AlH2Cp adsorbed on Al/Ru-terminated RuAl(110); rev-vdW-DF2 (remark: this method missed its lab check on binding energies; an adsorbate's ring lies on the surface, and has nearly left its metal); harmonic Gibbs free energy of adsorption at 10 Pa and 200 °C -2.91 eV; harmonic Gibbs free energy of adsorption at 10 Pa and 300 °C -2.61 eV; harmonic Gibbs free energy of adsorption at 10 Pa and 400 °C -2.31 eV
adsorbed cyclo[CH<sub>2</sub>CH<sub>2</sub>CH<sub>2</sub>CH<sub>2</sub>CH<sub>2</sub>CH<sub>2</sub>CHCH] on θ-phase CuAl<sub>2</sub>(101) with Al/Cu termination; r2SCAN+rVV10//rev-vdW-DF2 (remark: the same calculation in rev-vdW-DF2 missed its lab check on binding energies); harmonic Gibbs free energy of adsorption at 10 Pa and 200 °C 0.47 eV; harmonic Gibbs free energy of adsorption at 10 Pa and 300 °C 0.73 eV; harmonic Gibbs free energy of adsorption at 10 Pa and 400 °C 0.98 eV
AlH2Cl adsorbed on Al-terminated Ni2Al3(10-11); rev-vdW-DF2 (remark: this method missed its lab check on binding energies); harmonic Gibbs free energy of adsorption at 10 Pa and 200 °C -1.04 eV; harmonic Gibbs free energy of adsorption at 10 Pa and 300 °C -0.79 eV; harmonic Gibbs free energy of adsorption at 10 Pa and 400 °C -0.53 eV
Rh(MeCp)(chd) adsorbed on Rh(100), chd: 1,3-cyclohexadiene; r2SCAN+rVV10//rev-vdW-DF2 (remark: the same calculation in rev-vdW-DF2 missed its lab check on binding energies; an adsorbed state has a lower form, perhaps behind a barrier); harmonic Gibbs free energy of adsorption at 10 Pa and 200 °C -0.91 eV; harmonic Gibbs free energy of adsorption at 10 Pa and 300 °C -0.64 eV; harmonic Gibbs free energy of adsorption at 10 Pa and 400 °C -0.37 eV